| crystal | symmetry | case | functional | remark | ΔH$_f$ [eV per atom] | measured |
|---|---|---|---|---|---|---|
| Sc$_5$In$_3$ | P6$_3$/mcm | - | DFT-PBEsol | - | -0.4 | - |
| Tl$_3$SeO$_4$F | I4/mcm | - | SevenNet-l3i5 (machine-learned potential) | - | -1.0 | - |
| TiNbCo$_4$ | R3m | - | DFT-PBEsol | - | -0.3 | - |
| CaAuAs | I4$_1$md | - | DFT-PBEsol | - | -0.8 | - |
| CaPdAlGe | R3m | - | RPA@r2SCAN | - | -0.6 | - |
| Ba2Pt2Pd2P3 | I-4m2 | - | DFT-r2SCAN | - | -1.0 | - |
| Ir$_4$PtNi | Pm | - | DFT-HSE06 | doubtful: it includes the strain energy of another functional's geometry | 0.1 | - |
| WCrPt6 | Pmm2 | - | DFT-HSE06 | doubtful: it includes the strain energy of another functional's geometry | -0.3 | - |
| Pb$_6$SSe$_4$Te | P3m1 | - | PET-OMat-S (machine-learned potential) | - | -0.5 | - |
| Ag$_2$AuSn | P4/mmm | - | DFT-PBEsol | - | -0.1 | - |
| BaEuIrZn6 | P3m1 | - | DFT-r2SCAN | - | -0.2 | - |
| La$_2$AgAuIn$_4$ | Amm2 | - | WC | doubtful: it includes the strain energy of another functional's geometry | -0.5 | - |
| CaMgSn$_2$O$_6$ | Pmn2$_1$ | - | DFT-PBEsol | - | -2.2 | - |
| Co$_2$Cu$_4$AgPt | Pmm2 | - | MACE-MPA-0 (machine-learned potential) | - | 0.1 | - |
| ZrTaPd$_8$ | Cmmm | - | r2SCAN-L | doubtful: it includes the strain energy of another functional's geometry | -0.2 | - |
| K2NiF4-type Ca$_2$SiO$_4$ | I4/mmm | - | TM | - | -3.1 | Ca2SiO4 (β (larnite), P21/c): formation enthalpy -2307 kJ/mol (298 K) |
| Nb$_2$ZrTaW$_4$Si$_4$ | Amm2 | - | optB86b-vdW | doubtful: it includes the strain energy of another functional's geometry | -0.4 | - |
| NbO$_2$ | I4$_1$/a | - | DFT-PBEsol | - | -2.6 | NbO2 (α, I41/a): formation enthalpy -796.22 kJ/mol (298 K) |
| TiMoN$_2$ | R$\bar{3}$m | - | optPBE-vdW | - | -1.1 | - |
| BaLaAgS$_3$ | Cmcm | - | r2SCAN-L | - | -1.9 | - |
| Pb$_4$S$_2$SeTe | R$\bar{3}$m | R$\bar{3}$m atomic arrangement with 20% mixed pairs | DFT-r2SCAN | - | -0.6 | - |
| CoIn$_8$ | P$\bar{6}$2m | - | DFT (LDA) | doubtful: it includes the strain energy of another functional's geometry | 0.0 | - |
| BaSrSnBiO6 | F-43m | - | DFT-HSE06 | doubtful: it includes the strain energy of another functional's geometry | -2.0 | - |
| Ga3Al2N4P | R3m | - | DFT-r2SCAN | - | -0.8 | - |